Simulation summary

Q: What does DD-RSH-CAM with spin-orbit coupling give for ordered ZnTe0.2Se0.8 [I-4m2, #119]?
A: The computed band gap is 2.4 eV.

Q: What does r²SCAN+rVV10 give for CdAl4P4Se [Cm, #8]?
A: The computed band gap is 2.1 eV.

Q: What does r2SCAN give for Sr4Sn11TaO16 [P1, #1]?
A: The computed band gap is 0.2 eV.

Task: estimate the r2SCAN result for KCuZnTe2 [Pnma, #62].
Answer: computed band gap 0.9 eV